First-principles data

r2SCANh predicts that Ti$_{5}$La$_{4}$Te$_{3}$O$_{24}$ [P1] has a static permittivity of 22.
HSE06 hybrid DFT predicts that Ga$_{2}$Si$_{2}$O$_{7}$ [C2/m] has a static permittivity of 12.
As measured, Ba2ZnWO6 (Fm-3m) has a static permittivity of 28.1 (ceramic, at 8 GHz, sintered at 1340 C). r2SCAN0 predicts that Ba2ZnWO6 [Fm-3m] has a static permittivity of 30.
r2SCANh gives Y3In5O12 [Ia-3d] a static permittivity of 16.
r2SCAN+U, with HSE06's ε∞ predicts that CoCrO4 [Cmcm] has a static permittivity of 8.
r2SCAN+U, with HSE06's ε∞ predicts that NiAs$_{2}$O$_{4}$ [P4$_{2}$/mbc] has a static permittivity of 8.
r2SCAN+rVV10 gives HgMg$_{3}$Te$_{4}$ [P-43m] a static permittivity of 10.
r2SCAN+rVV10 predicts that MoLuO$_{4}$ [P-1] has a static permittivity of 18.
r2SCAN, with HSE06's ε∞ predicts that FeZrSbO6 [P21/c] has a static permittivity of 21.
r2SCANh gives ZnCa$_{5}$O$_{6}$ [C2/m] a static permittivity of 41.
HSEsol predicts that AgMg2AlTe4 [I-42m] has a static permittivity of 8.
r2SCAN+U, with HSE06's ε∞ predicts that double perovskite MoMnBa$_{2}$O$_{6}$ has a static permittivity of 40.